formula; space group; case; functional; surface energy [J m-2]
Fe-Co-Pt-Ni compound Fe2CoPtNi2; P4mm; (110) slab, t_film = 3.6 Å; MACE-MPA-0 (machine-learned potential); 2.0